| formula | space group | system | theory | remark | result |
|---|---|---|---|---|---|
| K2PdC2 | P-3m1 | neutral C vacancy, 30-atom cell, from the pure elements | DFT-PBE | - | ΔE_f 4.01 eV |
| antifluorite Li2S | - | (110) slab, t_film = 4.0 Å | DFT-PBE | - | ionization potential 5.21 eV |
| InAs | #119 | S_As center, -1% equibiaxial strain parallel to (001), S doping level 12.5% | DFT-PBE | - | a-axis lattice constant 4.322 angstrom; unit-cell parameter c 6.313 angstrom; avg. dopant–NN distance (4 neighbors) 2.704 angstrom; relative change in mean atomic volume 0.641 % |
| Fe2SrAs2 | #139 | (101) slab, t_film = 7.5 Å | DFT-r2SCAN | doubtful: it includes the strain energy of another functional's geometry | surface energy 1.32 J/m^2 |
| InAlAsBi | #6 | neutral Bi_In center (site 1 of 2), 32-atom cell, μ_i = μ_i(pure element) | DFT (LDA) | doubtful: it includes the strain energy of another functional's geometry | ΔE_f 0.87 eV |
| TiZrC2 | #166 | Y_Zr center, 1 of 7 replaced | DFT-PBEsol | doubtful: it includes the strain energy of another functional's geometry | substitution energy 2.11 eV |
| TaTiSi4 | #5 | Sn_Si center (site 1 of 4), 1 of 20 replaced | PW91 | - | density of states N(E) averaged over approximately E_F ± 0.4 eV 0.411 states/eV per atom |
| Cd2Cl3Br | #156 | - | PET-MAD-S 1.6+D3(BJ) (machine-learned potential) | - | volume per atom 25.6 Å^3/atom |